DFT results

| Formula | Space group | Case | Theory | Result | measured |
|---|---|---|---|---|---|
| ordered SrZr0.5Ti0.5O3 | P21/c | - | DFT (r2SCAN) | theoretical density 5.28 g cm⁻³; decomposition energy (negative if stable) 13 meV/atom; cohesive energy per atom 6.61 eV atom⁻¹ | - |
| phosphorus nitride dichloride | I-42d | - | r²SCAN+D4 | theoretical density 2.11 g cm⁻³; decomposition energy (negative if stable) 12 meV/atom | PNCl2 (orthorhombic, Pnma): density 1.98 g/cm³ |
| Li2Ca3C4 | I4/mmm | - | DFT (r2SCAN) | theoretical density 2.12 g cm⁻³; decomposition energy (negative if stable) 140 meV/atom; cohesive energy per atom 4.50 eV atom⁻¹; Fermi-level density of states 0.35 per eV per atom | - |
| LuNiGe2Si | Cmmm | - | DFT (r2SCAN) | theoretical density 8.07 g cm⁻³; decomposition energy (negative if stable) 35 meV/atom; cohesive energy per atom 4.85 eV atom⁻¹; Fermi-level density of states 0.24 per eV per atom | - |
| PtSbS | P213 | - | r²SCAN+rVV10 | theoretical density 9.64 g cm⁻³; decomposition energy (negative if stable) 21 meV/atom; cohesive energy per atom 4.46 eV atom⁻¹; Fermi-level density of states 0.41 per eV per atom | - |
| Cs2AgClF8 | Immm | - | DFT (r2SCAN) | theoretical density 4.24 g cm⁻³; decomposition energy (negative if stable) 11 meV/atom; cohesive energy per atom 2.78 eV atom⁻¹ | - |
| Be3TaBO7 | R3m | - | DFT (r2SCAN) | theoretical density 5.05 g cm⁻³; cohesive energy per atom 6.67 eV atom⁻¹ | - |
| Zr2AlN | P63/mmc | - | DFT (r2SCAN) | theoretical density 5.66 g cm⁻³; decomposition energy (negative if stable) 53 meV/atom; cohesive energy per atom 6.14 eV atom⁻¹; Fermi-level density of states 0.37 per eV per atom | - |
| Sr2Pt2I | P63/mmc | - | r²SCAN+rVV10 | theoretical density 7.63 g cm⁻³; decomposition energy (negative if stable) -1 meV/atom; cohesive energy per atom 4.72 eV atom⁻¹; Fermi-level density of states 0.46 per eV per atom | - |
| Li5PtBi2 | P-4m2 | - | DFT (r2SCAN) | theoretical density 7.45 g cm⁻³; decomposition energy (negative if stable) 53 meV/atom; cohesive energy per atom 2.81 eV atom⁻¹; Fermi-level density of states 0.26 per eV per atom | - |
| Cu3TaPdTe4 | Cm | - | DFT (r2SCAN) | theoretical density 7.53 g cm⁻³; decomposition energy (negative if stable) 63 meV/atom; cohesive energy per atom 3.91 eV atom⁻¹ | - |
| germanium(II) bromide | P-3m1 | - | rev-vdW-DF2 | theoretical density 4.38 g cm⁻³; decomposition energy (negative if stable) -105 meV/atom | - |
| sodium iodate | Pnma | - | r²SCAN+rVV10 | theoretical density 4.60 g cm⁻³; decomposition energy (negative if stable) -95 meV/atom; cohesive energy per atom 3.24 eV atom⁻¹ | density 4.277 g/cm³ (orthorhombic) |
| Cs2CaGeI6 | Amm2 | - | r²SCAN+rVV10 | theoretical density 4.30 g cm⁻³; decomposition energy (negative if stable) 27 meV/atom; cohesive energy per atom 3.02 eV atom⁻¹ | - |
| Ti2TcAg | P4/mmm | - | DFT (PBE) | theoretical density 7.69 g cm⁻³; decomposition energy (negative if stable) 5 meV/atom; cohesive energy per atom 5.27 eV atom⁻¹; Fermi-level density of states 1.11 per eV per atom | - |
| Zr2NiSi2 | I4/mmm | - | DFT (r2SCAN) | theoretical density 5.66 g cm⁻³; cohesive energy per atom 5.33 eV atom⁻¹; Fermi-level density of states 0.652 per eV per atom | - |
| lanthanum(III) fluoride | Pmmn | - | DFT (r2SCAN) | theoretical density 6.42 g cm⁻³; cohesive energy per atom 6.06 eV atom⁻¹ | LaF3 (P-3c1): cohesive energy 6.13 eV per atom (heats of formation); LaF3 (hexagonal, P-3c1): density 5.9 g/cm³ (298 K) |
| Bi2GeO5 | Cmc21 | - | DFT (r2SCAN) | theoretical density 8.08 g cm⁻³; decomposition energy (negative if stable) 8 meV/atom; cohesive energy per atom 4.36 eV atom⁻¹ | - |
| Y2In | P63/mmc | - | DFT (r2SCAN) | theoretical density 5.70 g cm⁻³; decomposition energy (negative if stable) -2 meV/atom; cohesive energy per atom 4.04 eV atom⁻¹ | - |
| ordered K0.5Na0.5NO2 | C2/m | - | DFT (r2SCAN) | theoretical density 2.06 g cm⁻³; cohesive energy per atom 3.79 eV atom⁻¹ | - |
| ZrPI | Pmmn | - | rev-vdW-DF2 | theoretical density 4.75 g cm⁻³; decomposition energy (negative if stable) 143 meV/atom | - |
| Rb2ScAlAs4 | P42/m | - | r²SCAN+rVV10 | theoretical density 3.87 g cm⁻³; decomposition energy (negative if stable) 202 meV/atom; cohesive energy per atom 3.40 eV atom⁻¹ | - |
| TaOsSb | F-43m | - | DFT (r2SCAN) | theoretical density 13.78 g cm⁻³; decomposition energy (negative if stable) -77 meV/atom; cohesive energy per atom 6.49 eV atom⁻¹ | - |
| WSb2O6 | P21/c | - | r²SCAN+rVV10 | theoretical density 7.03 g cm⁻³; decomposition energy (negative if stable) 10 meV/atom; cohesive energy per atom 5.32 eV atom⁻¹ | WSb2O6 (tungstibite, P21212): density 6.9 g/cm³ (single crystal) |
| KTiO2 | R-3m | - | DFT (PBEsol) | theoretical density 4.11 g cm⁻³; Fermi-level density of states 0.56 per eV per atom | - |
| Re2Os5C | P-6m2 | - | DFT (r2SCAN) | theoretical density 21.16 g cm⁻³; cohesive energy per atom 7.92 eV atom⁻¹; Fermi-level density of states 0.509 per eV per atom | - |
| Sr2Mg17 | R-3m | - | DFT (r2SCAN) | theoretical density 2.00 g cm⁻³; decomposition energy (negative if stable) -10 meV/atom; cohesive energy per atom 1.77 eV atom⁻¹; Fermi-level density of states 0.46 per eV per atom | - |
| Hg15O2 | R-3m | spin-unpolarized | r²SCAN+rVV10 | theoretical density 12.64 g cm⁻³; cohesive energy per atom 1.05 eV atom⁻¹; Fermi-level density of states 0.248 per eV per atom | - |
| PbHfF6 | Cmme | - | DFT (r2SCAN) | theoretical density 7.44 g cm⁻³; decomposition energy (negative if stable) -15 meV/atom; cohesive energy per atom 5.35 eV atom⁻¹ | - |
| NbTeI | C2/m | - | r²SCAN+rVV10 | theoretical density 6.60 g cm⁻³; decomposition energy (negative if stable) 10 meV/atom; cohesive energy per atom 4.19 eV atom⁻¹; Fermi-level density of states 0.34 per eV per atom | - |
| SnGe2S3 | P3m1 | - | DFT (r2SCAN) | theoretical density 3.69 g cm⁻³; decomposition energy (negative if stable) 125 meV/atom; cohesive energy per atom 3.56 eV atom⁻¹ | - |
| BiIn2Se3I | R3m | - | r²SCAN+rVV10 | theoretical density 6.02 g cm⁻³; decomposition energy (negative if stable) 13 meV/atom; cohesive energy per atom 3.06 eV atom⁻¹ | - |